[ωB97M-V/C-PCM//B3LYP-D4] water-induced Ga–O bond scission in aqueous GaF2(H2O)-OGa(OH)2(H2O) (a molecular model of Ga2O3), extra explicit H2O: 3, medium: pure water, reaction: hydrolysis (remark: this method missed its lab check; includes the metal's uptake of water; the metal may hold too few waters; forms with a further bridge, which can be much lower, were left out): Gibbs free energy change from the separated reactants to the product complex at 25 °C = -24.6 kJ mol⁻¹
[r2SCAN+rVV10//rev-vdW-DF2] Si2H6* dissociation to SiH3SiH2* and H* on the Ni/Si-terminated NiSi(111) surface at a preadsorbed Cl coverage of 6.9 nm⁻², 1.16 nm² surface supercell (remark: the same calculation in rev-vdW-DF2 missed its lab check on clean surfaces' barriers; the surface itself rearranges; any barrier to entering the layer is left out; the top lies below the separated reactants or products): transition-state level on the energy profile, with the gas-phase reactant as zero = -0.56 eV
[DD-r2SCAN + one-dimensional multiphonon theory with HSE06 coupling] wurtzite gallium mononitride, vacancy–Mg complex (VGa–MgGa), M_tot = 0 μ_B at q = 0, M_tot = 1 μ_B at q = -1, metastable state at q = -1 (remark: a lower electronic state was found; other routes probably dominate; such values missed their lab check badly, and real capture can be far faster): direct nonradiative multiphonon hole capture cross section at T = 300 K, initial charge state -1 = 6.4e-19 cm²
[r²SCAN] AlAs (space group F-43m), in biaxial tension in (110), equal strains in the plane, free along its normal: strain along the plane normal under 12% biaxial strain = -3.8 %, strain along the plane normal under 14% biaxial strain = -4.1 %, strain along the plane normal under 16% biaxial strain = -4.1 %, strain along the plane normal under 18% biaxial strain = -4.3 %, strain along the plane normal under 20% biaxial strain = -4.4 %, strain along the plane normal under 22% biaxial strain = -4.4 %
[LAK on r2SCAN geometries] non-crystalline In–Ga–Zn oxide with [In]:[Ga]:[Zn] = 2:3:1, O atom (bonded to 1 In and 2 Ga; 2.88 Å from the defect) at an O vacancy (charge 0; the missing O was bonded to 2 Ga and 1 Zn; nearest metals Ga at 1.6 Å, Ga at 1.7 Å, Zn at 2.7 Å, Ga at 3.4 Å and Zn at 3.5 Å) (remark: such values missed their lab check; a learned potential made the glass): nuclear quadrupole coupling constant C_Q of ¹⁷O = 3.38 MHz
[rev-vdW-DF2] a 5-layer stack of MoS2 in AbA BcB AbA BaB AcA stacking, sites lettered from the bottom, anions in capitals (remark: not checked against measurements; this method probably binds layers somewhat too strongly): per-interface interlayer cohesive energy = 22.68 meV/Å^2
[harmonic transition-state theory on rev-vdW-DF2] reaction TiI4* → TiI3* + I* on Al-terminated γ-TiAl(110) precovered with 8.8 CH3 per nm², 1.37 nm² surface supercell (remark: this method missed its lab check on clean surfaces' barriers; the surface itself rearranges; the layer rearranges into a lower form than its reference; the layer has a lower arrangement that the search missed; counts from the reactant's rearranged layer; the search may have missed a lower arrangement of the layer; may include a further rebuilding of the surface; the layer is metastable; may be too fast, as any rise to the separated fragments isn't counted; DFT didn't follow the whole path): base-10 logarithm of the forward reaction rate constant in s⁻¹ at 200 °C = 7.0, base-10 logarithm of the forward reaction rate constant in s⁻¹ at 300 °C = 7.9, base-10 logarithm of the forward reaction rate constant in s⁻¹ at 400 °C = 8.5
[LAK on r2SCAN geometries] amorphous In-Ga-Zn oxide (In:Ga:Zn = 2:1:1), Zn atom (bonded to 5 O at 1.99 to 2.15 Å), defect-free, quenched sample 8 (remark: such values missed their lab check; a learned potential made the glass): ⁶⁷Zn NMR quadrupolar coupling parameter C_Q = 19.6 MHz
[r²SCAN] non-crystalline In–Ga–Zn oxide with [In]:[Ga]:[Zn] = 5:1:6, O atom (bonded to 2 In and 1 Zn; 3.92 Å from the defect) at an O vacancy holding two H (charge 0; as one H on metal and a hydroxyl; the missing O was bonded to 2 In and 1 Ga; nearest metals Ga at 1.9 Å, In at 2.3 Å, In at 2.5 Å, Zn at 3.2 Å and Zn at 3.8 Å) (remark: not checked against measurements; a learned potential made the glass; it may ionize in a larger cell; with the core hole its sign may differ): O 1s BE shift (initial state only) vs. mean O BE of the defect-free film = 0.09 eV, change in the atom's initial-state O 1s binding energy on introducing the defect = -0.16 eV
[optB86b-vdW on r2SCAN geometries] Pd2Si (space group P-62m), Re on Si's site, the lowest of the inequivalent sites (remark: not checked against measurements): defect formation energy of dissolved Re, chemical potentials fixed by bulk Re and bulk Si = 4.32 eV
[optB88-vdW on rev-vdW-DF2 geometries] (0001) surface of β-Si3N4 with OH and NH coverages of 6.0 and 6.0 nm⁻², ordered monolayer of the silanetriol C11H24O3Si (O-H* + R-Si(OH)3 → O-Si(OH)2R* + H2O, R = undec-10-enyl), molecular coverage 4 nm⁻², 2 per periodic cell (remark: this kind of calculation missed its lab check; such changes were mostly too negative; the silanes aren't cross-linked): vacuum level shift ΔE_vac on coating, excluding band bending = -1.24 eV
[LC-ωPBE-D3(BJ)/SMD//B3LYP-D4] HF/HCl-driven aqueous cleavage of the Si-N bond in the SiO_xN_y model cluster Si(OSiH3)3-NHSiH3, 3 extra explicit H2O, [preassociated etchant] = 1 M, associative mechanism (remark: this method missed its lab check): Gibbs free energy of association of the separated reactants into the reactant complex at 25 °C = 15.3 kJ mol⁻¹, free energy of activation from the separated reactants to the first transition state at 25 °C (Si–F bond formation with 2 hydrogen transfers) = 36.8 kJ mol⁻¹, ΔG(INT) vs. separated reactants (adduct, 25 °C) = -1.5 kJ mol⁻¹, ΔG(isolated reactants → transition state 2) for cleavage of the Si–N bond at 25 °C = 15.9 kJ mol⁻¹, Gibbs free energy change from the separated reactants to the product complex at 25 °C = -58.5 kJ mol⁻¹
[r²SCAN] NbC (space group Fm-3m), dissolved Na, rich limits set by the pure elements or spontaneous vacancies, ignoring other compounds (remark: this method missed its lab check; this route is in doubt): equilibrium activation energy for diffusion by the Nb vacancy mechanism, relative to its most stable site (Nb-rich limit) = 7.81 eV, equilibrium activation energy Q for diffusion via Nb vacancies in the C-rich limit, measured from its lowest-energy site = 7.75 eV
[r²SCAN] rhodium monosilicide (space group #62), Co diffusing by the vacancy mechanism, at a Rh lattice site with a paired Rh vacancy, cell axes ordered b < a < c (remark: not checked against measurements): binding energy of the solute–vacancy pair (positive values mean binding) = 0.15 eV
[binary-encounter-Bethe (BEB) theory on G0W0 levels//ωB97X-D3(BJ)] gaseous Ga(tBu)3, name: tris(tert-butyl)gallium (remark: not checked against measurements): electron-impact ionization rate constant (Maxwellian EEDF, Te = 2 eV) = 1.1e-15 m³/s, electron-impact ionization rate constant (Maxwellian EEDF, Te = 3 eV) = 8.3e-15 m³/s, electron-impact ionization rate constant (Maxwellian EEDF, Te = 5 eV) = 5.3e-14 m³/s, electron-impact ionization rate constant (Maxwellian EEDF, Te = 10 eV) = 2.8e-13 m³/s
[harmonic transition-state theory on optB88-vdW//rev-vdW-DF2] reaction Al(CH3)3* → Al(CH3)2* + CH3* on the Al/Sc termination of Al3Sc(111) precovered by Cp at 3.0 per nm², 2.03 nm² surface supercell (remark: the same calculation in rev-vdW-DF2 missed its lab check on clean surfaces' barriers; the surface itself rearranges; may include a further rebuilding of the surface): base-10 logarithm of the forward reaction rate constant in s⁻¹ at 200 °C = 2.0, base-10 logarithm of the forward reaction rate constant in s⁻¹ at 300 °C = 3.3, base-10 logarithm of the forward reaction rate constant in s⁻¹ at 400 °C = 4.3, log₁₀(k_−1/s⁻¹), reverse step, per site with θ = 1 for each reacting adsorbate, T = 300 °C = 2.6, base-10 logarithm of the reaction probability per incident gas molecule at 300 °C, if not blocked by the layer = -8.0
[ωB97M-V//ωB97X-D3(BJ)] gas-phase ligand exchange MoH2(EtCp)2 + SiH2Cl2 → MoH(EtCp)2Cl + SiH3Cl (remark: not checked against measurements): 298 K reaction enthalpy = 28.5 kJ mol⁻¹, ΔG_rxn (100 °C, 1 bar) = 32.1 kJ mol⁻¹, ΔG_rxn (200 °C, 1 bar) = 33.2 kJ mol⁻¹, ΔG_rxn (300 °C, 1 bar) = 34.4 kJ mol⁻¹, ΔG_rxn (400 °C, 1 bar) = 35.6 kJ mol⁻¹
[r2SCAN+rVV10] layered hexagonal phase of AlN containing zinc at 8.33% and germanium at 8.33% of the cation sites, constrained to stay flat, σ = 0, single SQS configuration, Al40Zn4Ge4N48: mean Bader charge on Al atoms = 2.52 e, mean Bader charge on Zn atoms = 1.16 e, mean Bader charge on Ge atoms = 2.16 e, mean Bader charge on N atoms = -2.38 e
[HISS] In dangling bond (backed by two As and two O) with added F near the interface of Al2O3 on In-terminated InAs(001), 1.0 Å below interface 1 on the InAs side, top Al2O3/cation-terminated InAs(001) interface (remark: one site in one model; the site was built around H, so may be tight; a lower structure may be missing; the passivant also bonds to other atoms; not checked against measurements): binding energy relative to an isolated F atom (positive if bound) with the Fermi level at the valence band maximum of InAs = 3.11 eV, F removal energy referenced to the free atom at EF = (Ec + Ev)/2 of InAs (positive if bound) = 3.38 eV, binding energy relative to an isolated F atom with the Fermi level at the conduction band minimum of InAs (positive = bound) = 3.66 eV
[r²SCAN] Ru2Al3 (space group #139), Ta-for-Ru substitution (TaRu): Bader charge on Ta = 0.35 e, Ta site moment, m(Ta) = 0 μB, defect relaxation volume = 8.3 Å^3, nearest Ta–Ru separation = 2.51 angstrom, nearest Ta–Al separation = 2.73 angstrom
[HSE06 on r2SCAN geometries] amorphous gallium zinc oxide with an atomic Ga:Zn ratio of 2:1, Ga atom (bonded to 4 O; 3.08 Å from the defect) at interstitial H (charge -1; as H on metal; nearest metals Ga at 1.6 Å, Ga at 2.7 Å, Zn at 3.0 Å, Zn at 3.0 Å and Ga at 3.1 Å) (remark: such values missed their lab check; a learned potential made the glass; usually not the lowest form at this charge): ⁷¹Ga quadrupolar coupling constant C_Q = -20.9 MHz
[r2SCAN+rVV10] clean InP (110) facet, reaction GeH4(g) → GeH3* + H* (dissociative adsorption; GeH3 goes to the In atom and H to the P atom) at two bonded surface atoms (bare In and bare P), surface cell area 1.47 nm²: qB(reacting P, TS) = -0.77 e, qB(reacting In, TS) = 0.88 e, qB(reacting Ge, TS) = 0.87 e, qB(reacting H, TS) = -0.12 e
[rev-vdW-DF2//r2SCAN+rVV10] I adsorbed on clean TiN(100), coverage 1.4 nm⁻², surface unit cell of 0.71 nm²: work function = 4.78 eV, ΔΦ relative to the unmodified surface = 1.59 eV
[r2SCAN+rVV10] a-InGaZnO4 slab with a surface OH concentration of 6.9 per nm², reaction O-H* + Zr(NMe2)4 → O-Zr(NMe2)3* + HNMe2 (first ligand exchange), 1.16 nm² surface cell (remark: not checked against measurements; crowded by its periodic images; one patch of a glass that a learned potential made): reactant adsorption energy (negative if bound) = -2.82 eV